rutile SnO2 (space group P42/mnm), Pt on Sn's site, charge +1, spin 1/2, about D2h symmetry, nucleus: Sn with 6 O at 2.06 to 2.11 Å, 3.73 Å from the atom with the most spin, mean of 4 alike | HSE06 | spin density integrated over the atom's Voronoi cell: 0.000 electrons
hcp-Ru STGB (11-23)[1-100] with Ag solute, Γ = 1/0.83 atoms/nm² | RPBE (remark: only its sign in r2SCAN was checked against measurements) | free-surface minus interface segregation energy per solute atom (Rice-Wang, negative = embrittling), with the most stable site on either fracture surface: -1.41 eV
monoclinic zirconium(IV) oxide (space group No. 14), pair made of substitutional carbon on the oxygen site and substitutional titanium on the zirconium site, charge +1, spin 1/2, on the O site with 3 Zr at a mean 2.09 Å, about C1 symmetry, nucleus: Zr with 6 O at 2.04 to 2.28 Å and 1 C at 2.39 Å, 2.39 Å from the atom with the most spin | r2SCAN on HSE06 geometries (remark: hardly checked against measurements for such a metal; this charge is never the stable one; the isotropic part is numerically unsure by about 3 MHz; the isotropic part lacks core polarization; in a test radical the isotropic part was over 25% off the all-electron value) | a_iso(⁹¹Zr): -7.15 MHz
interstitial H in amorphous InGaZnO4 of low density (5.24 g/cm³), mean over samples | HSE06 (relaxed in HSE06) + transition-state theory with r2SCAN prefactors (remark: a learned potential made the glass; the activation energy is too high, to judge by measurements) | common logarithm of the defect's diffusion coefficient in cm² s⁻¹, charge state +1, 100 °C: -17.6 | common logarithm of the defect's diffusion coefficient in cm² s⁻¹, charge state +1, 200 °C: -14.3 | common logarithm of the defect's diffusion coefficient in cm² s⁻¹, charge state +1, 300 °C: -12.2 | common logarithm of the defect's diffusion coefficient in cm² s⁻¹, charge state +1, 400 °C: -10.7
free-standing α-Al2O3(10-10) thin film (corundum, R-3c, 12 cation layers), indexed to lattice parameters 4.8, 4.8 and 13.0 Å, both faces N-substituted, each with 2 × (2 N for 3 O) per 62 Å² cell | PBEsol on r2SCAN+rVV10 geometries (remark: not checked against measurements) | surface formation energy (mean of both faces, relative to the crystal and free NH3 and H2O at 0 K): 5.23 J/m^2 | formation energy relative to the bulk α (corundum, R-3c) phase and gas-phase NH3 and H2O at 0 K: 837.2 meV per cation | net energy cost per swap of 3 O in the bare film for 2 N, supplied by NH3 with loss of H2O (negative if downhill): 5.636 eV | absolute vacuum-level difference between the two surfaces: 0.00 eV
aqueous reaction of HF with the Si model cluster SiH3-SiH3 that cleaves its Si–Si bond, with 4 extra explicit water molecules and 1 M etchant, via an associative route | LC-ωPBE-D3(BJ)/SMD//B3LYP-D4 (remark: this method missed its lab check; the change with temperature is unreliable; a structure keeps a stray imaginary mode) | log₁₀(k_TST/s⁻¹) per bond (80 °C, [etchant] = 1 M): -5.0
As_Al substitutional defect near the Al2O3/In0.5Ga0.5As(001) interface (cation-terminated In0.5Ga0.5As face), 3.2 Å into the amorphous Al2O3 from interface 1, the upper cation-terminated (001) face of In0.5Ga0.5As against Al2O3, at a site bonded to 4 O | HISS (remark: one site in one model; one charge is only metastable; the same calculation in HSE06 missed its lab check) | (+2/+1) charge transition level above the VBM of In0.5Ga0.5As: 1.28 eV
SiO2 on Si0.75Ge0.25(001) strained to Si, Ge atom (bonded to 3 Si at 2.39 to 2.47 Å; 2.1 Å from the defect's centre; 7.4 Å into the Si0.75Ge0.25 from the interface) at a Ge vacancy (charge -1; spin moment 1 μB; 6.3 Å into the Si0.75Ge0.25 from the interface) in a stack | PBEsol ΔSCF on HSE06 geometries (remark: atoms' shifts narrowly missed their lab check; one small model of the interface; the alloy is an ordered stand-in) | Ge 2p ΔBE (initial-state part, ref. mean BE inside Si0.75Ge0.25 without the defect): -0.60 eV | final-state shift ΔE_fin(Ge 2p) relative to the defect-free Si0.75Ge0.25 interior mean: -0.15 eV
gaseous SbCl3(py), name: trichloro(pyridine)antimony | binary-encounter-Bethe (BEB) theory on Hartree-Fock orbitals with an ωB97M-V threshold (remark: this method missed its lab check) | maximum total EI cross section: 24.9 Å²
CH2OH adsorbate on the Si-terminated (021) surface of ZrSi2 (axis setting c < a < b) | rev-vdW-DF2 | net QTAIM charge on the adsorbate: -0.68 e | ΔΦ upon adsorption (1 adsorbate per 0.92 nm²): -0.49 eV | highest-frequency harmonic mode of the adsorbate: 3498 cm-1
bare Ir(111), band of the Ir-F stretch of F bonded to Ir (one mode per cell) at the reacting site before the step F* + SiF3* → SiF4 (earlier: SiF4 dissociates at its bond to F), 1.0 nm² cell | r2SCAN+rVV10 (remark: such values missed their lab check in r2SCAN+rVV10) | harmonic frequency: 541 cm-1
α-cristobalite SiO2(101) with 4.9 single silanols per nm², band of the rock of CH2 bonded to C and Si (mixed with the rock of CH3 bonded to C; rock of CH2 bonded to two C; one mode per cell) at the reacting site after the step O-H* + Si(nPr)Cl3 → O-Si(nPr)Cl2* + HCl, 1.6 nm² cell | rev-vdW-DF2 (remark: not checked against measurements; the product may have lower forms) | out-of-plane IR intensity per cell: 1.2 km/mol